Computed values

Ti5Se4S2Cl8 (space group P-1, #2) by r2SCAN+rVV10 -> atomic volume 26 Å³/atom
CaSn2Cl6 (space group Amm2) by r2SCAN -> atomic volume 26 Å³/atom
RbMnFeF6 (space group Imma, #74) by r2SCAN+U -> atomic volume 16 Å³/atom
Rb4Cu2Sb3Te8 (space group P-3m1) by r2SCAN -> atomic volume 35 Å³/atom
La3CI6 (space group P-1, #2) by r2SCAN+rVV10 -> atomic volume 39 Å³/atom
SrBeI4 (space group P4/nbm) by r2SCAN+rVV10 -> atomic volume 37 Å³/atom
LiZrIrSn (space group F-43m, #216) by r2SCAN -> atomic volume 17 Å³/atom
Au2TeS2 (space group P2/c, #13) by r2SCAN+rVV10 -> atomic volume 25 Å³/atom